Calculated properties

Crystal & Space group & System & Theory & Remark & Result \\
\hline
Ag₂GeHgS₄ & Pc & - & r2SCAN with HSE06 band edges & - & p type limit above valence band 0.38 eV; n type limit below conduction band 0.24 eV \\
3C-silicon carbide & - & silver diffusing interstitially, 1+ charge state & HSE06 & this method missed its lab check & migration barrier (in all three dimensions) 1.14 eV \\
wurtzite aluminum nitride & - & aluminum-site magnesium & HSE06 & shallow levels aren't counted & highest stable charge 0 e; lowest stable charge -1 e \\
cubic boron nitride & - & nitrogen-site oxygen, at the allowed chemical potentials that minimize its formation energy & r2SCAN with HSE06 band edges & further charges may be stable & formation energy with Fermi level at valence band top (charge +1) -1.57 eV; formation energy with Fermi level at valence band top (charge -1) 9.86 eV \\
YAG garnet & - & vacancy on the oxygen sublattice, at the allowed chemical potentials that minimize its formation energy & r2SCAN with HSE06 band edges & further charges may be stable & formation energy with Fermi level at valence band top (charge +2) -6.13 eV; formation energy with Fermi level at valence band top (charge +1) -2.58 eV; formation energy with Fermi level at valence band top (charge 0) 1.42 eV \\
(201̄) Ag₂CrO₆P surface & C2/m & outermost layer 2 Ag, subsurface O & r2SCAN & - & filled surface states above valence top 0.30 eV; tensile surface stress averaged over directions -0.4 N/m \\
zinc-blende GeSi & F-43m & O on Ge's site & r2SCAN with HSE06 band edges & - & unpaired electrons (charge 0) 0.00; unpaired electrons (charge -1) 1; unpaired electrons (charge -2) 0.00 \\
Ca3Al2As4 & C2/c & interstitial As, in the growth that favours it most & r2SCAN with HSE06 band edges & - & formation energy with Fermi level in mid gap 0.99 eV \\
BaHfN₂ & P4/nmm & vacancy on the nitrogen sublattice, 2c position, (x, y, z) = (0.25, 0.25, 0.68), growth chemical potentials minimizing the defect's E_form & r2SCAN with HSE06 band edges & further charges may be stable & formation energy with Fermi level at valence band top (charge +3) -1.66 eV; formation energy with Fermi level at valence band top (charge +2) -2.02 eV; formation energy with Fermi level at valence band top (charge +1) -0.97 eV; formation energy with Fermi level at valence band top (charge 0) 1.31 eV \\
(100) ordered Sn₀.₅Ge₀.₅Te surface & Pnma & outermost layer half a plane of Te, subsurface Ge, Sn, half a plane of Te, 2 Te, Sn, Ge, Ge, Sn, 2 Te and 2 Te, from the bulk band edges & r2SCAN+rVV10 & - & ionization energy 4.82 eV \\
OII-hafnia & - & hafnium-site tantalum & r2SCAN with HSE06 band edges & - & zero phonon line (hole capture at charge 0) 4.18 eV; relaxation energy (hole capture at charge 0) 0.85 eV; mean phonon energy (hole capture at charge 0) 63 meV; lower bound on the Huang Rhys factor (hole capture at charge 0) 13.6; classical barrier to nonradiative capture (hole capture at charge 0) 3.25 eV; emission peak if radiative (hole capture at charge 0) 3.33 eV \\
BaMnPF & P4/nmm & (101) surface, ending in P over MnF & r2SCAN & - & moment within spheres of topmost atoms (Mn) 3.83 μB \\